Simulation summary

formula; space group; functional; ΔHf [eV per atom]
KBaFeH7; P-42_1m, no. 113; r²SCAN; -0.34
Ni2Pd4CuZn; P4/mmm; r²SCAN; -0.16
K2FeO3F; P-3m1, no. 164; r²SCAN; -1.79
U3B2N2; R-3m, no. 166; r²SCAN; -1.04
WCr2Si6; Fmmm; r²SCAN; -0.25
BeSiO3; Ama2; HSE; -2.80
RbTaF6; Fm-3m, no. 225; r²SCAN; -3.51
K3OCl; Pnma; GGA-PBE; -1.41
LaGdI5Br; P1, no. 1; r²SCAN+rVV10; -1.72
HgVF4; C2/m, no. 12; r²SCAN+U; -2.52
K3W4O12; P4/mmm; GGA-PBEsol; -2.24
GdLuGe; Pnma, no. 62; r²SCAN; -0.79